* tetragonal RuTa2V (space group P4/mmm): PET-OMat-S (machine-learned potential) formation energy -0.30 eV per atom
* ZrTiIr4Cu2 (space group P4/mmm), 2 + 2 superlattice: vdW-DF-cx (remark: doubtful: it includes the strain energy of another functional's geometry) formation energy -0.54 eV per atom
* orthorhombic CoCuMo2 (space group Pmm2): DFT (LDA) (remark: doubtful: it includes the strain energy of another functional's geometry) formation energy 0.11 eV per atom
* monoclinic AsLi2PS2Se2 (space group Pm), superlattice, 1/1 stacking: DFT-PBEsol formation energy -0.62 eV per atom
* cubic PbPd6Sn (space group Fm-3m), superlattice, 1/1 stacking: PET-MAD-S 1.6 (machine-learned potential) formation energy -0.40 eV per atom
* Co4Mn2GaSi (space group P4/mmm), 1 + 1 superlattice: DFT-r2SCAN (remark: doubtful: it includes the strain energy of another functional's geometry) formation energy -0.40 eV per atom
* Ti2Nb2MoCo3 (space group P4/mmm), 4 + 4 superlattice: DFT-PBEsol formation energy -0.19 eV per atom
* rhombohedral Nb4Pt (space group R-3m): OFR2 (remark: doubtful: it includes the strain energy of another functional's geometry) formation energy -0.21 eV per atom
* tetragonal IrNi4 (space group I4/m): MS-B86bl (remark: doubtful: it includes the strain energy of another functional's geometry) formation energy 0.02 eV per atom
* trigonal CdSb2Zn2 (space group P-3m1): DFT (LDA) (remark: doubtful: it includes the strain energy of another functional's geometry) formation energy 0.07 eV per atom
* tetragonal Ge4HfTa4TiZr2 (space group P4mm), superlattice, 1/1 stacking: DFT-r2SCAN formation energy -0.64 eV per atom
* MnP-type PdSi (space group Pnma): SOGGA formation energy -0.68 eV per atom [measured: formation enthalpy = -57.7 kJ/mol (298 K)]
* orthorhombic AlFe3GeSi (space group Pmma), superlattice, 2/2 stacking: DFT-PBEsol formation energy -0.39 eV per atom
* monoclinic CHfNTi (space group C2/m): DFT-r2SCAN formation energy -1.52 eV per atom
* K2Ga2O2TeS (space group Pmm2), 1 + 1 superlattice: DFT-PBEsol formation energy -1.12 eV per atom
* trigonal Ag2AlGaS4 (space group P3m1), superlattice, 1/1 stacking: DFT (LDA) (remark: doubtful: it includes the strain energy of another functional's geometry) formation energy -0.66 eV per atom
* rhombohedral C2Gd2Ir3Rh3 (space group R-3m), superlattice, 1/1 stacking: MS-B86bl (remark: doubtful: it includes the strain energy of another functional's geometry) formation energy -0.27 eV per atom
* tetragonal AlCoCuRu (space group P4mm): DFT-HSE06 (remark: doubtful) formation energy -0.18 eV per atom
* Cr2TiTe2Se2 (space group P21/m), 2 + 2 superlattice: DFT-PBEsol formation energy -0.48 eV per atom
* tetragonal Fe3Hf4Ir (space group P4/mmm): BEEF-vdW (remark: doubtful: it includes the strain energy of another functional's geometry) formation energy -0.46 eV per atom
* hexagonal Cd2Ni3Pd3 (space group P-6m2), superlattice, 1/1 stacking: DFT-r2SCAN formation energy -0.04 eV per atom
* HgGeBiSb (space group P-4), 2 + 2 superlattice: BLYP (remark: doubtful: it includes the strain energy of another functional's geometry) formation energy 0.10 eV per atom
* trigonal CMoV (space group P-3m1), superlattice, 4/4 stacking: DFT-r2SCAN formation energy -0.35 eV per atom
* TaSi2 (space group Pnma): DFT-PBEsol formation energy -0.46 eV per atom [measured: TaSi2 (P6222): formation enthalpy = -27.9 kcal/mol, or -0.403 eV/atom (298 K)]